Computed values

harmonic transition-state theory on r2SCAN+rVV10//rev-vdW-DF2 predicts that the reaction Ru(C2H5)Cp(CO)2* + O* → Ru(cyclo[CCHCHCHCH])(C2H5)(CO)2* + OH* on Ru(10-15) precovered with 5.9 O per nm² (simulation cell of 1.69 nm² in the surface plane) (remark: the same calculation in rev-vdW-DF2 missed its lab check on clean surfaces' barriers; the layer rearranges into a higher form than its reference, and a lower one may exist; the barrier may be far too high, as the path may not begin at the reactant's lowest pose; the search may have missed a lower arrangement of the layer; may be too fast, as any rise to the separated fragments isn't counted) has a log10 of the forward rate constant in s⁻¹ at 200 °C, per site at unit coverages of -5.8, a log10 of the forward rate constant in s⁻¹ at 300 °C, per site at unit coverages of -2.3 and a log10 of the forward rate constant in s⁻¹ at 400 °C, per site at unit coverages of 0.2.